Computed values

Hg₂MgZn₃Se₆ (space group #1), ordering with P1 symmetry, 50% of pairs unlike; PBEsol; a-axis lattice constant 7.157 angstrom; lattice constant b 7.161 angstrom; c-axis lattice parameter 7.171 angstrom; ρ 6.061 g/cm3; mean distance to the closest neighbouring atom 2.486 angstrom
TlAlSb2 (space group P-4m2); PBEsol; a-axis lattice constant 4.521 angstrom; c-axis lattice parameter 6.417 angstrom; ρ 6.013 g/cm3; mean distance to the closest neighbouring atom 2.734 angstrom; d_min(Tl–first shell) 2.855 angstrom; first-shell Tl bond distance (max.) 2.855 angstrom
AgBS₂ (space group #122); PBE; a-axis lattice constant 5.489 angstrom; c-axis lattice parameter 8.693 angstrom; ρ 4.635 g/cm3; mean distance to the closest neighbouring atom 2.109 angstrom
InCN2 (space group P63/mmc); PBEsol; a-axis lattice constant 3.643 angstrom; c-axis lattice parameter 9.851 angstrom; ρ 4.541 g/cm3; mean distance to the closest neighbouring atom 1.540 angstrom
MoW₂S₃Se₃, freestanding sheet; PBEsol; a-axis lattice constant 5.555 angstrom; mean distance to the closest neighbouring atom 2.438 angstrom; thickness excluding van der Waals radii 3.235 angstrom
MnCoAlSi (space group #216), uniaxially strained by +0.75% along [111]; PBE; a-axis lattice constant 5.645 angstrom; ρ 6.239 g/cm3; mean distance to the closest neighbouring atom 2.438 angstrom; d_min(Al–first shell) 2.440 angstrom; first-shell Al bond distance (max.) 2.456 angstrom; average strain perpendicular to the loading direction -0.192 %
WMoGeSi₃ (space group #99), +3.6% isotropic strain within the (001) plane; PBE; a-axis lattice constant 3.371 angstrom; c-axis lattice parameter 15.77 angstrom; ρ 8.092 g/cm3; mean distance to the closest neighbouring atom 2.596 angstrom; d_min(Si–first shell) 2.554 angstrom; first-shell Si bond distance (max.) 2.764 angstrom
Ag₂S (space group #63), uniaxially strained by -3% along [100]; PBEsol; a-axis lattice constant 4.512 angstrom; lattice constant b 7.195 angstrom; c-axis lattice parameter 7.379 angstrom; ρ 6.871 g/cm3; mean distance to the closest neighbouring atom 2.411 angstrom; d_min(Ag–first shell) 2.382 angstrom [experimental value: unstrained Ag2S (acanthite, III, monoclinic, P21/c): density 7.248 g/cm³ (298 K, X-ray density)]
BiTe (space group P-3m1), -1% biaxial strain in the (0001) plane; PBE+D3(BJ); a-axis lattice constant 4.374 angstrom; c-axis lattice parameter 24.03 angstrom; ρ 8.421 g/cm3; mean distance to the closest neighbouring atom 3.090 angstrom; d_min(Te–first shell) 3.062 angstrom; first-shell Te bond distance (max.) 3.488 angstrom [experimental value: unstrained BiTe (P-3m1): a = 6.47 Å (298 K); unstrained BiTe (tsumoite, P-3m1): density 8.23 g/cm³ (calculated from X-ray cell)]
VO₂(R), +1.2% isotropic strain within the (110) plane; PBEsol; a-axis lattice constant 4.555 angstrom; c-axis lattice parameter 2.839 angstrom; ρ 4.676 g/cm3; mean distance to the closest neighbouring atom 1.915 angstrom; d_min(O–first shell) 1.910 angstrom; first-shell O bond distance (max.) 1.950 angstrom [experimental value: unstrained VO2 (C4 (rutile type), P42/mnm): density 4.65 g/cm³; unstrained VO2 (rutile, P42/mnm): a = 4.54 Å (X-ray diffraction)]
hexagonal WSi₂ (space group #180), -1% isotropic strain within the (112̄0) plane; r²SCAN; a-axis lattice constant 4.553 angstrom; c-axis lattice parameter 6.547 angstrom; ρ 10.10 g/cm3; mean distance to the closest neighbouring atom 2.541 angstrom; d_min(W–first shell) 2.552 angstrom; first-shell W bond distance (max.) 2.676 angstrom [experimental value: unstrained WSi2 (CrSi2 type (C40), P6222): density 10.12 g/cm³ (X-ray density); unstrained WSi2 (hexagonal C40, P6222): a = 4.61, c = 6.415 Å]
Hf₃ZrO₈ (space group #1), +0.75% isotropic strain within the (001) plane; r²SCAN; a-axis lattice constant 5.062 angstrom; lattice constant b 5.092 angstrom; c-axis lattice parameter 5.213 angstrom; ρ 9.327 g/cm3; mean distance to the closest neighbouring atom 2.064 angstrom; d_min(Hf–first shell) 2.029 angstrom